DFT results

Calculations on neutral V(Ta) (site 2 of 2) in Ta3PbS6 (space group #193) (40-atom cell, from the pure elements) with r²SCAN yield a formation enthalpy of 4.70 eV. With r²SCAN, we obtain for neutral V(Cu) in AgCu4In (space group #216) (24-atom cell, from the pure elements) a formation enthalpy of 0.85 eV. Calculations on neutral V(Ru) (next to 6 Hf and 2 Nb) in Hf5NbRu6 (space group #71) (24-atom cell, from the pure elements) with r²SCAN yield a formation enthalpy of 1.94 eV. With MS1, we obtain for a neutral O vacancy in Sr2TiAlO6 (space group Fm-3m) (40-atom cell, from the pure elements) (remark: doubtful: it includes the strain energy of another functional's geometry) a formation enthalpy of 0.24 eV.